First-principles data

According to harmonic transition-state theory on RPBE//rev-vdW-DF2, the reaction Mo((CH3)3CN)2(N(CH3)2)2* → Mo((CH3)3CN)2(N(CH3)2)* + N(CH3)2* on Mo(321) precovered with 1.8 (CH3)3CN per nm² (cell cross-section 1.67 nm^2) (remark: it may split as it lands; may be too fast, as any rise to the separated fragments isn't counted; the reactant is unbound in this method, so this means little) has a lg(k_fwd/s⁻¹) at 200 °C of -6.2, a lg(k_fwd/s⁻¹) at 300 °C of -3.1 and a lg(k_fwd/s⁻¹) at 400 °C of -0.9. At the harmonic transition-state theory on rev-vdW-DF2 level, the reaction Ru(chd)(CO)3* → Ru(chd)(CO)2* + CO* on Ru(10-15) precovered with 5.9 O per nm² (1.69 nm² cell, chd: 1,3-cyclohexadiene) (remark: this method missed its lab check on clean surfaces' barriers; a ligand is bound by another atom than usual; the layer rearranges into a higher form than its reference, and a lower one may exist; an adsorbed state may be short-lived; the search may have missed a lower arrangement of the layer; may be too fast, as any rise to the separated fragments isn't counted) shows a lg(k_fwd/s⁻¹) at 200 °C of 12.0, a lg(k_fwd/s⁻¹) at 300 °C of 12.1 and a lg(k_fwd/s⁻¹) at 400 °C of 12.2.